AuNi$_2$ZnN in P4/mmm, No. 123 by HSE -> calculated energy gap 0.00 eV
Zr$_2$Y$_4$CN$_5$ in C2/m, No. 12 by HSE -> calculated energy gap 0.00 eV
SnCuY in P6$_3$mc, No. 186 by HISS -> calculated energy gap 0.00 eV
MgBaSbH in P3m1, No. 156 by DD-RSH-CAM -> calculated energy gap 2.26 eV
ordered PbSe$_{0.25}$Te$_{0.75}$ in R$\bar{3}$m, No. 166 by r²SCAN -> calculated energy gap 0.96 eV
Te3SeO8 in Pm by DD-r²SCANH -> calculated energy gap 5.46 eV
Cr$_2$TiMo$_3$V$_6$ in Immm, No. 71 by HSE03 -> calculated energy gap 0.00 eV
AlTlPAs in P$\bar{4}$m2, No. 115 by MN12-SX -> calculated energy gap 0.87 eV
InAgRb$_2$F$_6$ in Fm$\bar{3}$m, No. 225 by r²SCAN -> calculated energy gap 2.35 eV
LaIr2B2N in I4/mmm by HSE -> calculated energy gap 0.00 eV
NbTlBa$_2$O$_6$ in I4/m, No. 87 by r²SCAN0+SOC -> calculated energy gap 4.94 eV
CH$_4$ in I$\bar{4}$3m, No. 217, at 0.5 GPa by rVV10 -> calculated energy gap 7.77 eV